Task: estimate the DFT (r2SCAN) result for CaCl2 (Fm-3m).
Answer: ε_inf 2.97